Computed values

DFT-PBEsol run on HNiOCl (R3m), (010) face, 6.5 Å thin film finished: ionization potential = 5.96 eV
MS-PBEl run on Mo2Se3Te, 2D form (remark: doubtful) finished: ionization potential = 5.42 eV
DFT (LDA) run on Gd2S3-type scandium sesquioxide (Pnma), (100) face, 11.2 Å thin film finished: ionization potential = 6.76 eV
DFT-HSE06 run on barium copper sulfide fluoride (P4/nmm), (100) face, 4.0 Å thin film finished: ionization potential = 4.44 eV
DFT-PBEsol run on Ga3AlPAs3 (P3m1), (11-20) surface, 5.9 Å film finished: ionization potential = 5.43 eV
HLE16 run on RbK3Na2As2 (P3m1), (11-20) face, 8.0 Å thin film finished: ionization potential = 2.42 eV
DFT-HSE06 run on In2Te3 (R-3c), (10-11) surface, 6.1 Å film finished: ionization potential = 5.72 eV
DFT-PBEsol run on Zn5STe4 (Imm2), (100) surface, 8.4 Å film finished: ionization potential = 5.35 eV
PBEsol+D3 run on MgBe2N2 (P-3m1), (10-11) face, 9.1 Å thin film finished: ionization potential = 4.23 eV
DFT-r2SCAN run on Ta2VO6 (C2/m), (010) face, 7.4 Å thin film finished: ionization potential = 3.18 eV
DFT-r2SCAN run on CdHg4SSe4 (Imm2), (010) face, 8.6 Å thin film finished: ionization potential = 5.65 eV
DFT (LDA) run on elemental silicon (C2/m), (100) face, 12.0 Å film with H-terminated surfaces finished: ionization potential = 4.76 eV
DFT-r2SCAN run on h-boron nitride, 2D form, 2 monolayers finished: ionization potential = 6.07 eV
DFT-r2SCAN run on SrMg2As2 (P-3m1), (10-11) face, 13.5 Å thin film finished: ionization potential = 3.95 eV
PBEsol+D3(BJ) run on Sn3GeSSe7 (Cm), 2D form, 2 monolayers (remark: doubtful) finished: ionization potential = 5.74 eV
DFT-HSE06 run on AgF2 (I4/mcm), (100) surface, 8.3 Å film finished: ionization potential = 8.21 eV
optB86b-vdW run on TaCoCuAl (F-43m), (110) face, 4.2 Å thin film finished: ionization potential = 4.67 eV
N12 run on LiZrRhSn (F-43m), (110) face, 4.5 Å thin film finished: ionization potential = 2.76 eV
SCAN run on RhGaSe3, neutral Se vacancy (next to 1 Ga and 3 Rh) in a sheet, 20-atom cell (remark: doubtful) finished: ionization potential = 5.33 eV
DFT-HSE06 run on In3PAs2 (Imm2), (100) face, 6.4 Å thin film finished: ionization potential = 5.40 eV
DFT-HSE06 run on Ba2H3I (P-3m1), (11-20) face, 4.4 Å thin film finished: ionization potential = 5.07 eV
DFT-HSE06 run on thorium nitride iodide, bromine-for-iodine substitution (Br_I) in a sheet, x_Br = 12.5% finished: ionization potential = 6.65 eV
DFT-r2SCAN run on HgIn4P4S (R3m), (11-20) face, 8.3 Å thin film finished: ionization potential = 5.67 eV
DFT-HSE06 run on GaAl2B2As5 (R3m), (11-20) face, 7.5 Å thin film finished: ionization potential = 5.57 eV